| crystal | space group | case | functional | remark | heat of formation [eV per atom] |
|---|---|---|---|---|---|
| tetragonal AgNi2AlTe4 | I-42m, No. 121 | - | vdW-DF-cx | doubtful: it includes the strain energy of another functional's geometry | -0.08 |
| trigonal Hg3Zn5S7Se | P3m1, No. 156 | - | DFT (PBEsol) | - | -0.52 |
| monoclinic Ca2Ag2ZrSe4S | Cm, No. 8 | - | hybrid DFT (HSE06) | - | -1.35 |
| CaCdCu4O6 | Pmm2 | - | DFT (LDA) | doubtful: it includes the strain energy of another functional's geometry | -1.30 |
| InC12 | - | freestanding sheet | DFT (r2SCAN) | - | 0.00 |
| Ca2ReO4 | I4/mmm | - | DFT (LDA) | doubtful: it includes the strain energy of another functional's geometry | -2.63 |
| Y4Ag3Cd | P4/mmm | - | DFT (r2SCAN) | - | -0.37 |
| Nb4ZnSnC2 | P-6m2 | - | PET-OMat-S (machine-learned potential) | - | -0.41 |